DFT-LDA gives yttrium aluminum nitride (YAlN2) [C2/m, monoclinic] (remark: doubtful) a hole effective mass (harmonic mean over directions) of 0.621 m0. PBE+D3(BJ) gives BGaO2Te [Cc, monoclinic] a hole effective mass (harmonic mean over directions) of 0.416 m0. DFT (PBEsol) gives scandium yttrium aluminum oxide (ScYAl2O6) [P-3m1, trigonal] (ε_biax = -0.8% in the (11-20) plane) a hole effective mass (harmonic mean over directions) of 1.134 m0, an E_strain of 1.385 meV atom⁻¹ and a mean in-plane stress σ∥ (positive = tensile) of -2.409 GPa. rSCAN gives sodium lanthanum titanium sulfide (NaLaTi2S6) [Amm2, orthorhombic] a hole effective mass (harmonic mean over directions) of 0.587 m0. DFT (PBEsol) gives Cd2TeSe [P-4m2] (-3.6% biaxial strain in the (110) plane) a hole effective mass (harmonic mean over directions) of 0.108 m0, an E_strain of 11.87 meV atom⁻¹ and a mean in-plane stress σ∥ (positive = tensile) of -1.654 GPa. DFT-LDA predicts that O3Sb2 [Fd-3m, cubic] (ε_biax = +0.5% in the (001) plane) (remark: doubtful) has a hole effective mass (harmonic mean over directions) of 1.818 m0. DFT (PBE) gives hexagonal Cl3La [P6_3/m, hexagonal] (remark: doubtful) a hole effective mass (harmonic mean over directions) of 1.742 m0. DFT (PBE) gives potassium zinc telluride (K6ZnTe4) [P6_3mc, hexagonal] ((0001) plane strained biaxially by +2%, remaining dimensions unchanged) a hole effective mass (harmonic mean over directions) of 0.763 m0, an E_strain of 3.572 meV atom⁻¹ and a mean in-plane stress σ∥ (positive = tensile) of 0.711 GPa. DFT (PBEsol) predicts that ilmenite NaBiO3 [R-3] (+1.8% shear strain between [11-20] and [1-100]) (remark: doubtful) has a hole effective mass (harmonic mean over directions) of 4.344 m0. r2SCAN+rVV10 gives GeO8Si2Zr [P3m1, trigonal] a hole effective mass (harmonic mean over directions) of 2.030 m0. DFT (PBEsol) gives Si2As2O [Cmc21] (-0.75% biaxial strain in the (100) plane) a hole effective mass (harmonic mean over directions) of 0.574 m0, an E_strain of 0.451 meV atom⁻¹ and a mean in-plane stress σ∥ (positive = tensile) of -0.406 GPa. DFT (PBE) predicts that yttrium gallium nitride (YGa3N4) [Pc, monoclinic] (remark: doubtful) has a hole effective mass (harmonic mean over directions) of 0.544 m0. PBEsol+U predicts that GeHf3O8 [P2/m, monoclinic] has a hole effective mass (harmonic mean over directions) of 1.850 m0. PBE+SOC gives Ag3TaSe2Te2 [Cmm2] a hole effective mass (harmonic mean over directions) of 0.446 m0. r2SCAN meta-GGA predicts that Ba3SrTe4 [Pm-3m] (+2% uniaxial strain along [110]) has a hole effective mass (harmonic mean over directions) of 0.418 m0, an E_strain of 2.042 meV atom⁻¹ and a uniaxial stress (tension positive) of 0.772 GPa. DFT-LDA predicts that indium aluminum nitride (InAlN2) [Cm, monoclinic] (uniaxially strained by +1.5% along [100]) (remark: doubtful) has a hole effective mass (harmonic mean over directions) of 0.504 m0. r2SCAN meta-GGA predicts that barium zirconium titanium oxide (Ba2ZrTiO6) [P4/mmm, tetragonal] (ε_biax = -1% in the (110) plane) (remark: doubtful) has a hole effective mass (harmonic mean over directions) of 1.346 m0. DFT (PBEsol) gives Be3HgS2Se2 [Pmm2, orthorhombic] (ε_biax = +2% in the (010) plane) (remark: doubtful) a hole effective mass (harmonic mean over directions) of 0.643 m0. DFT (PBEsol) predicts that indium aluminum oxide (InAlO3) [R32, rhombohedral] (uniaxially strained by +2.25% along [1-100], zero transverse strain) (remark: doubtful) has a hole effective mass (harmonic mean over directions) of 1.676 m0. DFT (PBE) gives Mg2GeSiO6 [Cc] (+3.6% uniaxial strain along [010], other dimensions held) (remark: doubtful) a hole effective mass (harmonic mean over directions) of 4.385 m0. DFT (PBE) gives yttrium niobium oxide (YNbO4) [P2_1, monoclinic] a hole effective mass (harmonic mean over directions) of 1.971 m0. rev-vdW-DF2 predicts that F2Ge2O [C2/m, monoclinic] has a hole effective mass (harmonic mean over directions) of 0.893 m0. LDA+U gives lithium mercury oxide (Li6HgO4) [P4_2/nmc, tetragonal] a hole effective mass (harmonic mean over directions) of 1.978 m0. DFT (PBEsol) gives 18R-ZnS [R3m] (-0.5% uniaxial strain along [0001]) a hole effective mass (harmonic mean over directions) of 0.386 m0, an E_strain of 0.230 meV atom⁻¹ and a uniaxial stress (tension positive) of -0.610 GPa. In the lab, unstrained ZnS (phase not stated) shows a hole mass of 0.57 m_e (weighted average). SCAN gives AsCrO4 [Cmcm, orthorhombic] (remark: not the ground state) a hole effective mass (harmonic mean over directions) of 2.166 m0 and a largest local spin magnetic moment μ_spin of 2.827 Bohr magnetons. DFT (PBEsol) gives Ge2HfO8Zr [I-4, tetragonal] (ε_biax = +1.6% in the (001) plane) (remark: doubtful) a hole effective mass (harmonic mean over directions) of 5.342 m0. RPBE predicts that GeSi3O8 [C2] (-1% biaxial strain in the (001) plane) has a hole effective mass (harmonic mean over directions) of 2.422 m0. DFT (PBEsol) predicts that CdMg4O5 [I-4m2] (+1.6% biaxial strain in the (001) plane, other dimensions held) (remark: doubtful) has a hole effective mass (harmonic mean over directions) of 1.411 m0. PW91 gives strontium indium vanadium oxide (Sr2InVO6) [Fm-3m, cubic] (remark: doubtful) a hole effective mass (harmonic mean over directions) of 1.229 m0. PBE+D3(BJ) gives tungsten molybdenum sulfide (W3MoS8) [Pmm2, orthorhombic] a hole effective mass (harmonic mean over directions) of 0.665 m0. DFT (PBEsol) predicts that a sheet of Hf2ZrS2Se4 (+1.5% uniaxial strain in its plane, at right angles to a shortest lattice vector) has a hole effective mass (harmonic mean over directions) of 0.187 m0, an E_strain of 1.862 meV atom⁻¹ and a uniaxial stress as force per unit width (positive for tension) of 1.011 N/m. PBEsol+D3 predicts that As2MgO7Zn [C2/m, monoclinic] (ordered, space group C2, 67% unlike pairs) has a hole effective mass (harmonic mean over directions) of 2.651 m0.